DFT results

Crystal; Symmetry; Case; Method; DOS near EF (about ±0.4 eV) [states/eV per atom]
Y-Sc-Pd compound YScPd; P31m, trigonal; In_{Sc} center, 1 out of 9; r²SCAN; 0.912
nickel boride Ni7B3; P6_3mc, hexagonal; Vac_{Ni}^{×} center (site 3 of 3), 40-atom supercell; HSEsol; 0.328